rhombohedral cobalt platinum nickel silicide CoPtNiSi₃ [#160]
functional: DFT (r2SCAN)
lowest zone-center optical phonon frequency (negative if imaginary): 99.88 cm-1

rhombohedral zirconium telluride ZrTe₂ [#166], (0001) biaxial strain, ε = -0.5%
functional: rVV10
lowest zone-center optical phonon frequency (negative if imaginary): 94.01 cm-1

orthorhombic intermetallic CoNi₂IrAl₄ [#47]
functional: SevenNet-l3i5 (machine-learned potential)
lowest zone-center optical phonon frequency (negative if imaginary): 99.95 cm-1

tetragonal intermetallic Rh₂Pd₃ [#139]
functional: DFT (PBEsol)
lowest zone-center optical phonon frequency (negative if imaginary): 93.63 cm-1

tetragonal beryllium copper chloride BeCu₂Cl₄ [#121]
functional: PET-OMat-S (machine-learned potential)
lowest zone-center optical phonon frequency (negative if imaginary): 52.98 cm-1

Au3Zn [Pm-3m]
functional: DFT (PBEsol)
lowest zone-center optical phonon frequency (negative if imaginary): 69.42 cm-1
λep: 0.640
electronic mean free path ℓ at 300 K: 6.442 nm

monoclinic VTiSiGe₃ [#5]
functional: PET-OMAD-S (machine-learned potential)
lowest zone-center optical phonon frequency (negative if imaginary): 121.7 cm-1

AuGa5 [P-62m]
functional: PET-OMat-S (machine-learned potential)
lowest zone-center optical phonon frequency (negative if imaginary): -25.59 cm-1

BaMgOPo [P63mc], +3% biaxial strain in the (0001) plane
functional: DFT (r2SCAN)
lowest zone-center optical phonon frequency (negative if imaginary): 38.12 cm-1

RuCu2 [Immm]
functional: DFT (PBEsol)
lowest zone-center optical phonon frequency (negative if imaginary): 151.0 cm-1
λep: 0.415
electronic mean free path ℓ at 300 K: 5.375 nm

MoNiCu2 [P4mm]
functional: DFT (PBEsol)
lowest zone-center optical phonon frequency (negative if imaginary): 136.9 cm-1
phonon resistivity ρph perpendicular to c at T = 300 K: 14.89 micro-ohm cm
c-axis ρe-ph at 300 K: 28.83 micro-ohm cm
λep: 0.402
electronic mean free path ℓ at 300 K: 5.853 nm

monoclinic Ca₂VAsO₇ [#8], -0.5% axial strain in the [100] direction
functional: DFT (PBEsol)
lowest zone-center optical phonon frequency (negative if imaginary): 103.5 cm-1
orientationally averaged electronic relative permittivity εr,∞: 3.412
mean long-wavelength refractive index: 1.847

2H delafossite CuAlO₂
functional: DFT (r2SCAN)
lowest zone-center optical phonon frequency (negative if imaginary): 76.89 cm-1
directionally averaged lattice thermal conductivity κL at 300 K: 64.88 W/m·K
κL perpendicular to c at 300 K: 57.02 W/m·K
lattice thermal conductivity κL along c at 300 K: 80.60 W/m·K
orientation-averaged phonon thermal conductivity at 300 K for isotopically pure material: 65.90 W/m·K
experiment: CuAlO2 (delafossite, R-3m): thermal conductivity 3.5 W/(m K) (298 K), thermal conductivity 3.5 W/(m K) (298 K, bulk material)

Ca4AsSbO [I4mm], +1.6% biaxial strain in the (100) plane
functional: DFT (r2SCAN)
lowest zone-center optical phonon frequency (negative if imaginary): 87.67 cm-1

cubic Cd₃Te₂Cl₂ [#199]
functional: r2SCAN+D3(BJ)
lowest zone-center optical phonon frequency (negative if imaginary): 19.99 cm-1
orientationally averaged electronic relative permittivity εr,∞: 5.885
mean long-wavelength refractive index: 2.426
birefringence Δn (ne − no): 0.000

Y2Si [R-3m]
functional: PET-OMat-S (machine-learned potential)
lowest zone-center optical phonon frequency (negative if imaginary): 127.0 cm-1

tetragonal intermetallic TaCo₃Zn₂ [#123]
functional: PET-OMat-S (machine-learned potential)
lowest zone-center optical phonon frequency (negative if imaginary): 97.02 cm-1

Ag2HgGeTe4 [I-42m]
functional: DFT (r2SCAN)
lowest zone-center optical phonon frequency (negative if imaginary): 21.03 cm-1

trigonal intermetallic PtNiCuAl₃ [#156]
functional: hybrid DFT (HSE06)
lowest zone-center optical phonon frequency (negative if imaginary): 91.21 cm-1

trigonal scandium indium gallium oxide Sc₂InGaO₆ [#164]
functional: MACE-MPA-0+D3(BJ) (machine-learned potential)
lowest zone-center optical phonon frequency (negative if imaginary): 46.35 cm-1

PbO2 [I41/amd]
functional: DFT (PBEsol)
lowest zone-center optical phonon frequency (negative if imaginary): 86.54 cm-1

tetragonal intermetallic Co₂Ni₃Ag [#123], +1.5% equibiaxial strain in (001), other strain components zero
functional: DFT (PBEsol)
lowest zone-center optical phonon frequency (negative if imaginary): 85.32 cm-1

tetragonal lithium indium gallium oxide Li₂InGaO₄ [#82], external pressure of 12 GPa
functional: PET-OMat-S+D3(BJ) (machine-learned potential)
lowest zone-center optical phonon frequency (negative if imaginary): 130.6 cm-1

orthorhombic Al₄GeHfO₁₀ [#38]
functional: hybrid DFT (HSE06)
lowest zone-center optical phonon frequency (negative if imaginary): 97.16 cm-1

CoSnSb [F-43m]
functional: N12
lowest zone-center optical phonon frequency (negative if imaginary): 160.6 cm-1

Hf4AsC2S [P-6m2]
functional: MACE-MPA-0 (machine-learned potential)
lowest zone-center optical phonon frequency (negative if imaginary): 60.05 cm-1

HfO2 [Pbcn]
functional: DFT (PBEsol)
lowest zone-center optical phonon frequency (negative if imaginary): 100.2 cm-1

trigonal HfTa₂S₄Se₂ [#164]
functional: rVV10
lowest zone-center optical phonon frequency (negative if imaginary): 20.16 cm-1

tetragonal intermetallic PdCu₂Ga [#123]
functional: DFT (LDA)
remark: doubtful: differences from other cells or methods may come from unequal k-meshes, smearings or other settings
lowest zone-center optical phonon frequency (negative if imaginary): 138.7 cm-1

orthorhombic tantalum vanadium carbide TaV₂C [#63]
functional: DFT (r2SCAN)
lowest zone-center optical phonon frequency (negative if imaginary): 133.2 cm-1

CuBiOTe [P4/nmm], +0.75% uniaxial strain along [100]
functional: DFT (r2SCAN)
lowest zone-center optical phonon frequency (negative if imaginary): 26.22 cm-1

α-VIr [#65], -1% axial strain in the [100] direction
functional: SevenNet-l3i5 (machine-learned potential)
remark: doubtful: it relaxed to a cell whose proportions differ from the given one's by over 8%
lowest zone-center optical phonon frequency (negative if imaginary): 35.89 cm-1